At the r2SCAN on r2SCAN+rVV10 geometries level, an unsupported (110) thin film of fluorite-structured CeO₂ (Fm-3m) with 8 cation layers (with 2 NH3 taken up on each face per 42 Å² cell) (remark: not checked against measurements; sensitive to the arrangement of H) shows a magnitude of the difference between its faces' vacuum levels of 0.01 eV. At the r2SCAN+rVV10 level, a vacuum-separated Hf₀.₅Zr₀.₅O₂ (011) slab containing 8 cation layers and constructed from the monoclinic structure (space group P21/c) (Hf and Zr in alternate planes, with 3 HF taken up on each face per 38 Å² cell) (remark: not checked against measurements; sensitive to the arrangement of H) shows a magnitude of the difference between its faces' vacuum levels of 0.06 eV and a change in ionisation energy from the bare film (from the bulk band edge, mean of both faces) of 1.53 eV. At the HSE06 on r2SCAN+rVV10 geometries level, a free-standing (110) film of 6 cation layers cut from tetragonal (P42/nmc) ZrO2 (indexed on a 3.6 × 3.6 × 5.2 Å cell, with 2 HF taken up on each face per 26 Å² cell) (remark: not checked against measurements; it may have no barrier to the lower form; sensitive to the arrangement of H; only metastable) shows a magnitude of the difference between its faces' vacuum levels of 0.00 eV. At the PBEsol on r2SCAN+rVV10 geometries level, a free-standing (011) film of 8 cation layers cut from non-polar orthorhombic (Pbcn) HfO2 (indexed on a 4.9 × 5.7 × 5.2 Å cell, with 3 H2O taken up on each face per 38 Å² cell) (remark: not checked against measurements; sensitive to the arrangement of H) shows a magnitude of the difference between its faces' vacuum levels of 0.01 eV. According to LDA on r2SCAN+rVV10 geometries, a free-standing 6-cation-layer (100) slab of body-centred tetragonal P42/mnm AlN (indexed on a 5.3 × 5.3 × 3.1 Å cell, 2×1 cell, with 2 HF taken up on each face per 33 Å² cell) (remark: not checked against measurements; sensitive to the arrangement of H) has a magnitude of the difference between its faces' vacuum levels of 0.00 eV. According to r2SCAN+rVV10, a free-standing (110) film of 10 cation layers cut from zinc blende (F-43m) GaN (indexed on a 4.5 × 4.5 × 4.5 Å cell, 2×2 cell, with 3 H2O taken up on each face per 57 Å² cell) (remark: not checked against measurements; sensitive to the arrangement of H) has a magnitude of the difference between its faces' vacuum levels of 0.00 eV and a change in ionisation energy from the bare film (from the bulk band edge, mean of both faces) of -0.23 eV. According to LDA on r2SCAN+rVV10 geometries, an unsupported (0001)-oriented slab of 4 cation layers from the P-3m1 hexagonal polymorph of La₂O₃ (indexed on a 3.9 × 3.9 × 6.1 Å cell, 2×2 cell, with 3 HCl taken up on each face per 53 Å² cell) (remark: not checked against measurements; the film left that phase as it relaxed, and what it became depends on the search; the phase may yet survive in DFT; sensitive to the arrangement of H) has a magnitude of the difference between its faces' vacuum levels of 0.09 eV. According to r2SCAN on r2SCAN+rVV10 geometries, a free-standing (001) film of 10 cation layers cut from rutile (P42/mnm) SnO2 (with 1 HF taken up on each face per 23 Å² cell) (remark: not checked against measurements; sensitive to the arrangement of H) has a magnitude of the difference between its faces' vacuum levels of 0.06 eV.